Simulation summary

Within harmonic transition-state theory on r²SCAN+rVV10//rev-vdW-DF2, *CHCHCHCH(C)O + *O → *CHCCHCH(C)O + *OH on Mo(111) (remark: the same calculation in rev-vdW-DF2 missed its lab check on barriers) is found to have a log10 of the forward rate constant in s⁻¹ (200 °C, per site at unit coverages) of -3.0, a log10 of the forward rate constant in s⁻¹ (300 °C, per site at unit coverages) of -0.1, a log10 of the forward rate constant in s⁻¹ (400 °C, per site at unit coverages) of 1.9 and a log10 of the backward rate constant in s⁻¹ (300 °C, per site at unit coverages) of 4.6. Within harmonic transition-state theory on optB88-vdW//rev-vdW-DF2, *HCOOH + *F → *HCOO + *HF on Ru(0001) (remark: the same calculation in rev-vdW-DF2 missed its lab check on barriers; a lower minimum lies just before the saddle) is found to have a log10 of the forward rate constant in s⁻¹ (200 °C, per site at unit coverages) of 13.0, a log10 of the forward rate constant in s⁻¹ (300 °C, per site at unit coverages) of 13.1 and a log10 of the forward rate constant in s⁻¹ (400 °C, per site at unit coverages) of 13.1.